{"compound": "amorphous SiO2 with 4.1 OH/nm²", "system": "band of the symmetric Si-Cl stretch of Cl bonded to Si (mixed with the motion of the slab's own bonds; skeletal bend at Si bonded to three Cl and O; one mode per cell) at the reacting site before the step O-H* + O-SiCl3* → (O)2SiCl2* + HCl (earlier: SiCl4 binds at O-H and loses Cl as HCl), 1.5 nm² surface cell", "method": "GGA-PBEsol", "remark": "not checked against measurements; one small patch, and a learned potential made the glass; less sure, as it couples to atoms that were held; rough, from few k-points", "absolute IR intensity A per cell (E ∥ surface, both directions summed) [km/mol]": 52}
{"compound": "Si(001)-(2×1) surface terminated with hydrogen except at the reaction site", "system": "band of the Ge-C stretch of CH3 bonded to Ge (one mode per cell) at the reacting site after the step SiH3CH3(g) → SiH3* + CH3* (at neighbouring atoms of two dimers in one row (bare Ge and bare Ge)), 2.4 nm² surface cell", "method": "rev-vdW-DF2", "remark": "not checked against measurements; the product may have lower forms", "integrated IR absorption intensity per cell, polarised along the surface normal [km/mol]": 2.2}